| formula | space group | theory | result |
|---|---|---|---|
| Y6CoNi | Pmc2_1, No. 26 | r2SCAN meta-GGA | volume 26.4 Å3/atom |
| Ca3Au2Ga7 | R-3m, No. 166 | r2SCAN meta-GGA | 11 component of the elastic stiffness tensor in Voigt notation 112 GPa; 12 component of the elastic stiffness tensor in Voigt notation 40.7 GPa; 13 component of the elastic stiffness tensor in Voigt notation 45.9 GPa; 33 component of the elastic stiffness tensor in Voigt notation 133 GPa; 44 component of the elastic stiffness tensor in Voigt notation 32.7 GPa; 14 component of the elastic stiffness tensor in Voigt notation -6.3 GPa |